Computed values

When LaCrCl2F4 [I4/mmm] is calculated with HSE06 hybrid DFT (remark: doubtful: the cell and its end members may not have kept one structure), the energy of mixing from LaCrF6 and LaCrCl6 in the Fm-3m structure is -8.646 meV/atom.